According to r²SCAN+SOC, CuSn2(111) in Fm-3m, No. 225 (18.5-Å-thick slab) has a density of states within about 0.2 eV of the Fermi level of 0.431 states/eV per atom.
At the HSEsol level, Mn2Fe3Pd3Ni2(110) in P4mm, No. 99 (5.7-Å-thick slab) (remark: not the ground state) shows a density of states within about 0.2 eV of the Fermi level of 0.260 states/eV per atom and a largest spin moment on one atom of 4.540 μB.
At the BLYP level, the (100) surface of LaRuGe3 in I4mm (8.8 Å film) shows a density of states within about 0.2 eV of the Fermi level of 0.526 states/eV per atom.
According to r2SCAN, Pt2Cu(100) in Cmcm, No. 63 (7.5-Å-thick slab) has a density of states within about 0.2 eV of the Fermi level of 1.066 states/eV per atom.
According to HSE06, Nb5Ga3(101) in I4/mcm, No. 140 (9.0-Å-thick slab) has a density of states within about 0.2 eV of the Fermi level of 0.649 states/eV per atom.
At the LDA (VWN) level, SmTl in Pm-3m, No. 221 shows a density of states within about 0.2 eV of the Fermi level of 6.626 states/eV per atom, a mean Fermi velocity of 0.635 10⁵ m/s, a spin polarisation near the Fermi level of 91.14 % and a largest spin moment on one atom of 5.705 μB.
At the r2SCAN level, a thin (100)-oriented layer of TiPdNiAu (thickness of about 8 Å, with substitution of the outermost Au by Cu) (remark: doubtful: the cells may be in different spin or electronic states, so their differences needn't come from the stated change) shows a density of states within about 0.2 eV of the Fermi level of 0.605 states/eV per atom.
According to vdW-DF2, B31 NiSi(001) (5.5-Å-thick slab) has a density of states within about 0.2 eV of the Fermi level of 0.534 states/eV per atom.
At the PBEsol level, the (010) surface of Mo2Si3Ge in Amm2 (9.1 Å film) shows a density of states within about 0.2 eV of the Fermi level of 0.476 states/eV per atom.
According to rev-vdW-DF2, BaCuSi(100) in P4/nmm, No. 129 (10.4-Å-thick slab) has a density of states within about 0.2 eV of the Fermi level of 0.467 states/eV per atom.
According to r²SCAN+rVV10, Mo2RhNi(110) in Pmmm, No. 47 (11.0-Å-thick slab) has a density of states within about 0.2 eV of the Fermi level of 0.980 states/eV per atom.
According to vdW-DF3-opt2, BaRh2In in R-3m, No. 166 has a density of states within about 0.2 eV of the Fermi level of 0.771 states/eV per atom and a mean Fermi velocity of 3.519 10⁵ m/s.
At the r²SCAN+rVV10 level, Y2CoMnO6(010) in P21/c, No. 14 (8.3-Å-thick slab) shows a density of states within about 0.2 eV of the Fermi level of 0.248 states/eV per atom, a spin polarisation near the Fermi level of -48.20 % and a largest spin moment on one atom of 3.161 μB.
According to r2SCAN, the (010) surface of La6CO5 in C2/m (16.4 Å film) has a density of states within about 0.2 eV of the Fermi level of 0.480 states/eV per atom.
According to HSE06, FeCo2Pt in I-4m2, No. 119 has a density of states within about 0.2 eV of the Fermi level of 0.495 states/eV per atom, a spin polarisation near the Fermi level of -61.89 % and a largest spin moment on one atom of 3.376 μB.
At the r2SCAN level, Hf2VC3 in I4/mmm, No. 139 shows a density of states within about 0.2 eV of the Fermi level of 0.356 states/eV per atom.
According to PBEsol, a thin (110)-oriented layer of Ti3Te4 (thickness: approx. 7 Å) has a density of states within about 0.2 eV of the Fermi level of 0.960 states/eV per atom.
According to N12, Hf5Zn3(110) in P4/mmm, No. 123 (11.3-Å-thick slab) has a density of states within about 0.2 eV of the Fermi level of 0.927 states/eV per atom.
According to PBEsol, HfCoAl2(001) in Cmcm, No. 63 (9.9-Å-thick slab) has a density of states within about 0.2 eV of the Fermi level of 0.510 states/eV per atom.
According to vdW-DF3-opt2, Ta8Cr(110) in I4/mmm, No. 139 (6.9-Å-thick slab) has a density of states within about 0.2 eV of the Fermi level of 1.313 states/eV per atom.
At the PBEsol level, CuInGa3 in P21/m, No. 11 shows a density of states within about 0.2 eV of the Fermi level of 0.334 states/eV per atom.
According to PBEsol, Ti2CrAg in P4/mmm, No. 123 has a density of states within about 0.2 eV of the Fermi level of 0.919 states/eV per atom and a mean Fermi velocity of 3.089 10⁵ m/s.
At the r2SCAN level, a thin (110)-oriented layer of MnNi2Al3 (thickness of about 8 Å, with substitution of the outermost Al by In) shows a density of states within about 0.2 eV of the Fermi level of 0.441 states/eV per atom, a spin polarisation near the Fermi level of -8.82 % and a largest spin moment on one atom of 3.454 μB.
According to HSE12s, RuRhAlSi in F-43m, No. 216 has a density of states within about 0.2 eV of the Fermi level of 0.197 states/eV per atom and a mean Fermi velocity of 3.806 10⁵ m/s.
At the PBEsol level, a thin (010)-oriented layer of ScHf5C6 (roughly 10 Å in thickness, a {110} face of the cubic parent, outermost hafnium substituted with titanium) shows a density of states within about 0.2 eV of the Fermi level of 0.467 states/eV per atom.
According to HSE06, BaLaTe2(11-20) in R-3m, No. 166 (4.6-Å-thick slab) has a density of states within about 0.2 eV of the Fermi level of 0.723 states/eV per atom.
According to HSE06, Zn2InAl2(100) in I4/mmm, No. 139 (7.9-Å-thick slab) (remark: doubtful) has a density of states within about 0.2 eV of the Fermi level of 0.271 states/eV per atom.
At the r2SCAN level, a thin (100)-oriented layer of SrScSn (ca. 7 Å thick, in the ordered crystal's own setting) shows a density of states within about 0.2 eV of the Fermi level of 1.440 states/eV per atom.
At the HSE06 level, VTlF2 in R-3m shows a density of states within about 0.2 eV of the Fermi level of 0.159 states/eV per atom, a spin polarisation near the Fermi level of 0.98 % and a largest spin moment on one atom of 2.457 μB.
According to r²SCAN+rVV10, the (001) surface of ZrVGe in I4/mmm (14.4 Å film) has a density of states within about 0.2 eV of the Fermi level of 0.560 states/eV per atom.
At the vdW-DF2 level, the (110) surface of ScRhPtZn in F-43m (6.6 Å film) shows a density of states within about 0.2 eV of the Fermi level of 0.398 states/eV per atom.
At the r²SCAN+rVV10 level, Zr3Ni2Si4 in C2/m, No. 12 shows a density of states within about 0.2 eV of the Fermi level of 0.362 states/eV per atom.